Calculated properties

alpha-CaF2, +0.5% uniaxial strain along [111] | mBJ | hole conductivity effective mass (directional harmonic mean) 2.507 mₑ
Ba2ZnF6 (I4/mmm, tetragonal), -1% biaxial strain in the (110) plane | hybrid DFT (HSE06) | unit-cell parameter a 4.138 Å | unit-cell edge length c 16.05 Å | ρ_calc 5.488 g/cm3 | average nearest-neighbour interatomic distance 2.265 Å | shortest Zn nearest-neighbour distance 1.951 Å | d_max from Zn to its first coordination shell 2.069 Å
RbFeO6I (P312, trigonal), at 5 GPa | hybrid DFT (HSE06) | magnetization M 0.2 μ_B/atom
In4Al2Sb3As3 (P-4m2, tetragonal), on the lattice of In4Ga2Sb3As3 | hybrid DFT (HSE06) | calculated energy gap 0.5 eV